First-principles data

Crystal & Case & Method & Remark & Et − EV (+4/+2, o-Hf0.5Zr0.5O2) [eV] \\
\hline
V_O–N pair near the orthorhombic Hf0.5Zr0.5O2(100)/amorphous Al2O3 heterointerface & 0.7 Å into the amorphous Al2O3 from interface 1 & DFT-HSE06 & one site in one model; the passivant doesn't stay bonded at the defect; the defect moves or rebonds away from this site; includes a wider rearrangement of the stack; this method missed its lab check & 1.53 \\